First-principles data

- vacuum-separated ZrO2 (110) slab containing 12 cation planes and constructed from the cubic structure (space group Fm-3m), clean slab with symmetry constraints: r2SCAN+rVV10 (remark: not checked against measurements; keeps its phase only while its symmetry is held) mean bond length of O bound to 3 cations (at the surface) 2.16 Å, mean Bader charge of O bound to 3 cations (at the surface) -1.32 e
- amorphous InGaZnO4, H atom (neighbours Zn at 1.72 Å (which has 3 O), In at 1.91 Å (4 O); nearest O at 2.50 and 2.55 Å) at an O vacancy holding two H (charge 0; as two H on metals; the missing O was bonded to 3 In and 1 Zn; nearest metals In at 1.8 Å, Zn at 2.0 Å, In at 2.2 Å, In at 2.6 Å and Ga at 3.5 Å): HSE06 on r2SCAN geometries (remark: such values missed their lab check, which had only other elements; a learned potential made the glass; includes a lasting rearrangement of the glass; the sign means little, as η is near 1) quadrupole coupling C_Q of ²H -0.037 MHz, field-gradient asymmetry η 0.94
- a-TiO2 with a surface OH coverage of 4.1 per nm², reaction Ru(tmm)(CO)3 → Ru(tmm)(CO)2* + CO (Ru(tmm)(CO)3 = tricarbonyl(trimethylenemethane)ruthenium) at a full inhibitor layer of acetic acid (bound by AcOH + OH* → C2H3O2* + H2O; 4.1 per nm²), 1.46 nm² periodic slab, gas held at 10 Pa: transition-state theory on HSE06-D3(BJ)//r2SCAN+rVV10 (remark: not checked against measurements; an unconfirmed saddle; one patch of a glass that a learned potential made; with estimated vibrations) Arrhenius activation energy of the reaction from the adsorbed state (250 °C) 1.91 eV, log10 of the rate constant of the reaction from the adsorbed state in s⁻¹ (250 °C) -5.7, log10 of the reverse rate constant in s⁻¹ (250 °C) 8.7, log10 of the reaction probability per collision (250 °C) -15.7
- Si0.5Ge0.5(100)(2×1) with one F per dimer atom, etch step (*Ge)2(*SiF)GeF → the surface without it + GeF2(g) (GeF2 leaving, with its neighbour's F), 1.22 nm^2 surface supercell: transition-state theory on RPBE//r2SCAN+rVV10 (remark: r2SCAN+rVV10 missed its lab check on barriers; for the first to leave a perfect terrace; one random arrangement of the alloy; the products lie above the transition state) log10 of the rate constant of crossing the barrier in s⁻¹ (25 °C) -48.6, log10 of the rate constant of crossing the barrier in s⁻¹ (250 °C) -21.4, log10 of the rate constant of crossing the barrier in s⁻¹ (600 °C) -7.0